1. KCu₂TaSe₄ (space group No. 40): r2SCAN, of the electrons alone, at long wavelengths birefringence Δn 0.196, n 2.360
2. CaYO(BO₃) (space group No. 62): r2SCAN, of the electrons alone, at long wavelengths birefringence Δn 0.046, n 1.771
3. Cu2InBSe4 (space group I-4): r2SCAN, of the electrons alone, at long wavelengths birefringence Δn 0.020, n 3.054
4. TbCrO₄ (space group No. 141): HSE06, on the structure from r2SCAN+U, of the electrons alone, at long wavelengths birefringence Δn 0.217, n 2.017
5. ordered Sc₀.₂₅Al₀.₇₅N (space group No. 38): r2SCAN, of the electrons alone, at long wavelengths birefringence Δn 0.024, n 2.218
6. Sr₆YAl(BO₃)₆ (space group No. 148): r2SCAN, of the electrons alone, at long wavelengths birefringence Δn 0.015, n 1.736
7. Cs₂ZnTiS₄ (space group No. 70): HSEsol, of the electrons alone, at long wavelengths birefringence Δn 0.241, n 1.920
8. HoAgTe2 (space group P-421m): HSEsol, of the electrons alone, at long wavelengths birefringence Δn 0.131, n 3.092
9. CuAu-ordered Ga₀.₅Al₀.₅As: HSEsol, of the electrons alone, at long wavelengths birefringence Δn 0.001, n 3.072
10. Na₃LaO₃ (space group No. 221): r2SCANh, of the electrons alone, at long wavelengths birefringence Δn 0.000, n 1.780
11. monoclinic Ga₂O₃: r2SCANh, of the electrons alone, at long wavelengths birefringence Δn 0.035, n 1.899 [measured: refractive index = 1.89 (β)]
12. RbNb2PS10 (space group Pc): HSEsol, of the electrons alone, at long wavelengths birefringence Δn 0.516, n 2.206